According to HISS, a threefold-coordinated Ga with a dangling bond, bonded to two As and one O, near the interface of Al2O3 on the Ga-terminated GaAs(001) surface (0.8 Å into the GaAs from interface 1, the upper cation-terminated (001) face of GaAs against Al2O3, total charge 0, reaction: Ga-H + H′2 → Ga-H′ + HH′) (remark: one path at one site in one model; a doubtful saddle; no saddle lies above both ends; not checked against measurements) has an energy of the transition state relative to the neutral passivated site alone and H2 in the gas of 1.67 eV.

At the r2SCAN-D4//ωB97X-D3(BJ) level, electron-impact dissociative attachment of ReF2 gas forming ReF and F⁻ (remark: not checked against measurements; a ground state's spin is unsure) shows a thermochemical threshold energy at 0 K of 2.39 eV.

At the ωB97M-V//ωB97X-D3(BJ) level, the gas-phase ion-pair formation e⁻ + InMe(OSiH3) → In(OSiH3)⁺ + CH3⁻ + e⁻ (remark: not checked against measurements) shows a thermochemical threshold energy at 0 K of 9.82 eV.

According to r2SCAN meta-GGA, a Ga atom (bonded to 5 O; 3.17 Å from the defect) at an O vacancy holding two H (charge +2; as one H on metal and a hydroxyl; the missing O was bonded to 1 In and 2 Ga; nearest metals In at 2.0 Å, Ga at 2.2 Å, Ga at 2.2 Å, Ga at 3.2 Å and In at 3.3 Å) in amorphous oxide of In and Ga in the atomic ratio 1:1 (remark: not checked against measurements; a learned potential made the glass; the structure isn't a minimum in HSE06; without the cell's charged background, about 0.2 eV higher per unit of positive charge; with the core hole its sign may differ) has an initial-state Ga 1s binding-energy shift (relative to its element's mean in the defect-free film) of 0.12 eV and an initial-state Ga 1s binding-energy shift (relative to the same atom without the defect) of -0.02 eV.

According to a collision-limit estimate on ωB97M-V//PBE0-D3(BJ), the gas-phase reaction BMe2F → BMeF + Me (remark: not checked against measurements) has a log10 of an upper bound on the high-pressure rate constant in s⁻¹ (200 °C) of -31.0, a log10 of an upper bound on the high-pressure rate constant in s⁻¹ (300 °C) of -22.3 and a log10 of an upper bound on the high-pressure rate constant in s⁻¹ (400 °C) of -16.2.

According to r2SCAN+rVV10, the reaction Y-O + H2O → Y-OH + H-O of one molecule with one Y-O bond in Y2Si2O7 in non-crystalline form (3-bond average, typical sites) (remark: this method missed its lab check on reaction energies; a learned potential made the glass; the search is unsure in glasses with a metal; many such bonds gave no path; at some sites the attacked bond doesn't fully break) has a reaction energy (from the free gas and the empty glass, negative if favourable) of 0.03 eV.

At the DD-PBE0 + transition-state theory with r2SCAN prefactors level, an O vacancy in amorphous In-Ga-Zn oxide (In:Ga:Zn = 3:1:2) (168-atom sample no. 4) (remark: a learned potential made the glass; not checked against measurements; corrected for the glass's own relaxation) shows a log10 of the defect's diffusivity in cm²/s (charge +2, at 100 °C) of -24.5, a log10 of the defect's diffusivity in cm²/s (charge +2, at 200 °C) of -19.4, a log10 of the defect's diffusivity in cm²/s (charge +2, at 300 °C) of -16.1 and a log10 of the defect's diffusivity in cm²/s (charge +2, at 400 °C) of -13.8.

According to PBE0-D3(BJ)//ωB97X-D3(BJ), the gas-phase dissociation BF3(NCMe) → BF3 + MeCN (NCMe: acetonitrile) (remark: not checked against measurements) has a bond dissociation energy at 0 K of 0.34 eV.

According to r2SCAN-D4/SMD//B3LYP-D4, the reaction of Ge(OH)3(OGe(OH)3) with HBr in water to yield GeBr(OH)3 and Ge(OH)4 (1 molar in pure water, molecules treated as undissociated, explicit solvent omitted) (remark: checked against only a few measurements) has a Gibbs energy of reaction at 25 °C of -39.9 kJ/mol.

According to HSE06 hybrid DFT, the v(Al) defect in corundum (Al2O3) (total magnetization (μB): 2 for q = +1, 3 for q = 0, metastable minimum for q = 0) (remark: a lower electronic state was found; one vibration describes it poorly; such barriers missed their lab check, and real ones can be far lower) has a classical capture barrier from the configuration-coordinate curves (hole capture at charge 0) of 0.00 eV.

According to ωB97M-V//ωB97X-D3(BJ), gaseous AuBr3 (name: gold tribromide) has an electronic energy of the triplet relative to the singlet of 0.49 eV.

According to r2SCAN-D4/SMD//B3LYP-D4, H3PO4-assisted hydrolysis of the Ge–Ge bond in the germanium cluster model GeH2(GeH3)-GeH3 in aqueous solution (3 extra explicit H2O, [etchant] = 1 M, direct route, no adduct) (remark: this method missed its lab check; ωB97M-V's barriers for Ge and SiGe are far above those from measured etch rates) has a Gibbs energy barrier at 25 °C (largest rise from the reactants or any minimum reached first) of 177.0 kJ/mol and a log10 of the Eyring rate per bond in s⁻¹ (25 °C, 1 mol/L of etchant) of -18.2.

At the collision-limit rate theory on ωB97M-V//ωB97X-D3(BJ) level, the gas-phase ligand-exchange reaction HfCl4 + BH3 → HfHCl3 + BH2Cl (remark: not checked against measurements; no saddle was found, and the real rate may be far lower) shows a log10 of an upper bound on the rate constant in cm³ molecule⁻¹ s⁻¹ (100 °C, high-pressure limit) of -21.4, a log10 of an upper bound on the rate constant in cm³ molecule⁻¹ s⁻¹ (200 °C, high-pressure limit) of -18.5, a log10 of an upper bound on the rate constant in cm³ molecule⁻¹ s⁻¹ (300 °C, high-pressure limit) of -16.6 and a log10 of an upper bound on the rate constant in cm³ molecule⁻¹ s⁻¹ (400 °C, high-pressure limit) of -15.3.

According to DFT (PBEsol), the band of the Si-Ge stretch of GeH3 bonded to Si (mixed with the motion of the slab's own bonds; one mode per cell) at the reacting site after the step GeH4(g) → GeH3* + H* (at the two atoms of one dimer (bare Si and bare Si)) on clean Si0.5Ge0.5(001)-2×1 (lateral cell size 2.5 nm²) (remark: the product may have lower forms) has a harmonic wavenumber of 406 cm-1.

At the r2SCAN with HSE06 band edges level, the H(O) defect in MgAl2O4 spinel (Fd-3m) (remark: a charge may not be stable; a further charge may be stable; this method missed its lab check) shows a highest stable charge of 1 e and a lowest stable charge of -1 e.

According to HISS, an O vacancy near an interface of the HfO2/SiO2/Si(110) stack (0.9 Å into the amorphous HfO2 from interface 2, the first interface of SiO2 with HfO2, at a site bonded to 3 Hf, Fermi level at the VBM of Si, against O2 molecules) (remark: one site in one model; not checked against measurements) has a formation energy (charge +1) of 5.95 eV and a formation energy (charge 0) of 6.80 eV.

At the PBEsol ΔSCF on r2SCAN geometries level, C on O's site next to Ge on Ga's site in β-Ga2O3 (C2/m) (charge +1, on the O site with 3 Ga at 1.84 to 1.94 Å and the Ga site with 4 O at 1.84 to 1.87 Å, atom: Ge with 3 O at 1.79 to 1.82 Å and 1 C at 1.91 Å, part of the defect) (remark: such values missed their lab check) shows a core-level Ge 2p binding-energy shift (relative to Ge on Ga's site at charge +1) of -0.61 eV.

At the ωB97M-V/SMD//B3LYP-D4 with 12 explicit outer waters and a learned potential's vibrations level, the aqueous conversion of [TeO2(OH)4]²⁻ (octahedral, singlet) to [TeO4]²⁻ (tetrahedral, singlet) (balanced by liquid water) (remark: not checked against measurements; unsure by about 10 kJ/mol) shows a standard Gibbs energy change at 25 °C of 22.0 kJ/mol.

At the HSE06 hybrid DFT level, the H(F) defect in alpha-AlF3 (each chemical potential set to the energy per atom of the pure element) (remark: not checked against measurements) shows a formation energy with Fermi level in mid gap of 5.07 eV, a most stable charge with Fermi level in mid gap of 0.00 e, a formation energy with Fermi level at valence band top (charge +2) of -3.87 eV and a formation energy with Fermi level at valence band top (charge 0) of 5.07 eV.

According to optB88-vdW//rev-vdW-DF2, the cyclo[CH(SiCl3)CHCHCHCH](ad) → C5H5(ad) + SiCl3(ad) reaction on the Si termination of TiSi(210) (unit cell with b < c < a) (remark: the same calculation in rev-vdW-DF2 missed its lab check) has an activation barrier from the adsorbed reactant of 0.73 eV and an energy of the transition state relative to the gas-phase reactant of -0.40 eV.

According to HISS, an S vacancy with added 2 F near the interface of amorphous SiO2 on monolayer MoS2 (1.5 Å from interface 1 in monolayer MoS2) (remark: one site in one model; a nearby site is lower; a lower state of another sort isn't counted; includes a wider rearrangement of the stack; the defect moves or rebonds away from this site; not checked against measurements) has a binding energy (positive if bound) relative to 2 free F atoms (Fermi level at the CBM of monolayer MoS2) of 7.03 eV.

According to DFT-LDA, a rocksalt MgO/BeO (110) superlattice (3 and 1 cation planes in turn, stress-free, space group Pm, pseudocubic axes a ≤ b) (remark: the same calculation in r2SCAN+rVV10 missed its lab check) has a soft-mode frequency along a of 400 cm-1, a soft-mode frequency along b of 400 cm-1, a soft-mode frequency along c of 302 cm-1, a soft-mode share of the ionic permittivity along a of 0.16, a soft-mode share of the ionic permittivity along b of 0.16 and a soft-mode share of the ionic permittivity along c of 0.15.

At the HSE06 on r2SCAN geometries level, an In atom (bonded to 4 O; to 5 O without the defect; 2.74 Å from the defect) at an O vacancy holding two H (charge +2; as one H on metal and a hydroxyl; the missing O was bonded to 2 In, 1 Ga and 1 Zn; nearest metals Ga at 1.9 Å, Zn at 2.4 Å, In at 2.7 Å, In at 3.0 Å and In at 3.7 Å) in amorphous indium gallium zinc oxide with an atomic ratio of In:Ga:Zn = 3:2:1 (remark: such values missed their lab check, which had only other elements; a learned potential made the glass) shows a quadrupole coupling C_Q of ¹¹⁵In of -434 MHz.

According to rev-vdW-DF2, AsF5(s) (molecular crystal in the P63/mmc structure, primitive cell of 2 formula units) (remark: this method missed its lab check on differences between like compounds; melting and decomposition are ignored; this functional's sublimation energies depend on the pseudopotentials) has a log10 of the vapor pressure in Pa (-175 °C) of -4.3, a log10 of the vapor pressure in Pa (-125 °C) of 1.6, a log10 of the vapor pressure in Pa (-75 °C) of 4.4, a log10 of the vapor pressure in Pa (25 °C) of 7.1 and a sublimation temperature at a vapor pressure of 1 Torr of 156 K.

At the transition-state theory on r2SCAN+rVV10 level, the reaction O-Hf(NEt2)3* + NH3 → O-Hf(NH2)(NEt2)2* + HNEt2 (co-reactant's ligand exchange; following O-H* + Hf(NEt2)4 → O-Hf(NEt2)3* + HNEt2; the grafted Hf is bonded to one O and one OH of the surface) on α-cristobalite SiO2(101) with single silanols (one OH per surface Si) at 4.9 per nm² (1.63 nm² slab cell) (remark: this method missed its lab check on barriers; a higher saddle may lie on the way; a lower path may exist) shows a log10 of the rate of crossing the barrier in s⁻¹ (from the gas at 1 Torr, per free site, 100 °C) of -3.2, a log10 of the rate of crossing the barrier in s⁻¹ (from the gas at 1 Torr, per free site, 200 °C) of -2.2, a log10 of the rate of crossing the barrier in s⁻¹ (from the gas at 1 Torr, per free site, 300 °C) of -1.4, a log10 of the rate of crossing the barrier in s⁻¹ (from the gas at 1 Torr, per free site, 400 °C) of -0.9, a log10 of the rate constant of crossing the barrier in s⁻¹ (from the adsorbed state, 100 °C) of -1.5 and a log10 of the rate constant of crossing the barrier in s⁻¹ (from the adsorbed state, 200 °C) of 1.5.

According to ωB97M-V/C-PCM//B3LYP-D4, the breaking of the Si-O bond in a cluster model of SiO2, Si(OH)2F-OSiH3, on reaction with HF2⁻ in the aqueous phase (3 additional explicit H₂O, etchant at 1 mol L⁻¹, associative reaction path) (remark: this method missed its lab check) has a Gibbs energy of the reactant complex relative to the separated reactants (25 °C) of 6.2 kJ/mol, a Gibbs energy of the first transition state relative to the separated reactants (Si-F forms, 25 °C) of 32.6 kJ/mol, a Gibbs energy of the intermediate relative to the separated reactants (adduct, 25 °C) of 6.4 kJ/mol, a Gibbs energy of the second transition state relative to the separated reactants (Si-O breaks and H transfer, 25 °C) of 38.3 kJ/mol and a Gibbs energy of the product complex relative to the separated reactants (25 °C) of 10.1 kJ/mol.

At the r2SCAN+rVV10//rev-vdW-DF2 level, Ti(NH2)(HF)* formation from Ti(NH3)F* on N/Ti-terminated TiN(100) (remark: the same calculation in rev-vdW-DF2 missed its lab check; only an estimate, as no saddle converged; a reactant or product has no intact minimum) shows an activation barrier from the adsorbed reactant of 1.68 eV.

At the HSE06//r2SCAN+rVV10 level, the removal of one surface atom as SiBr(g) on Si(110):H, one H on each top Si atom, after substituting Br for 0.8 H per nm² (lateral cell area of 1.25 nm²) (remark: not checked against measurements; an upper bound) shows a removal energy (at the easiest site found, with any ligands taken from the surface) of 5.46 eV.

At the ωB97M-V//ωB97X-D3(BJ) level, the gas-phase ion-pair formation e⁻ + SnH3(NH2) → SnH2(NH2)⁺ + H⁻ + e⁻ (remark: not checked against measurements) shows a thermochemical threshold energy at 0 K of 9.22 eV.

At the rev-vdW-DF2 with spin-orbit coupling level, a trilayer slab of one MoSe2 layer beneath two WSe2 layers with atomic planes in the sequence AbA CaC AbA (sites labeled bottom to top, uppercase for anions and lowercase for cations, strained to the same lattice parameter) (remark: not checked against measurements) shows a valence band maximum relative to the vacuum above (at K) of -5.083 eV, a share of the valence band maximum on layer 1 from the bottom of 0.00 %, a share of the valence band maximum on layer 2 from the bottom of 1 %, a share of the valence band maximum on layer 3 from the bottom of 99 %, a conduction band minimum relative to the vacuum above (at 0.56 of the way from Γ to K) of -4.144 eV and a share of the conduction band minimum on layer 1 from the bottom of 38 %.

At the ωB97M-V//ωB97X-D3(BJ) level, the homogeneous gas reaction SiH2Cl2 + CF3 → SiHCl2 + CHF3 (abstraction route) shows a Eckart tunneling factor at the highest transition state (100 °C) of 2.2, a Eckart tunneling factor at the highest transition state (200 °C) of 1.6, a Eckart tunneling factor at the highest transition state (300 °C) of 1.4 and a Eckart tunneling factor at the highest transition state (400 °C) of 1.3.

At the PBE0-D3(BJ) level, the gas-phase reaction ZrCp2Cl2 + H2O → ZrCp2Cl(OH) + HCl shows a magnitude of the transition state's imaginary frequency of 86 cm-1, a O-H distance in the transition state (breaking bond) of 1.078 Å, a Zr-Cl distance in the transition state (breaking bond) of 3.569 Å, a Cl-H distance in the transition state (forming bond) of 1.709 Å and a Zr-O distance in the transition state (forming bond) of 2.177 Å.